Compound, Space group, Case, Method, Longest Sn–neighbour distance in the first coordination sphere [angstrom], Lattice strain perpendicular to the (001) planes [%]
Sn4S5Se2Te, Cm, +0.75% biaxial strain in the (001) plane, r²SCAN, 2.892, -0.350